First-principles data

| compound | system | theory | remark | adsorbate binding energy Eb (more negative = stronger binding) [eV] |
|---|---|---|---|---|
| RuCp2 adsorbed on α-cristobalite SiO2(101) with 4.9 Cl per nm² | coverage 0.61 per nm², intact | RPBE-D3//r2SCAN+rVV10 | not checked against measurements | -0.41 |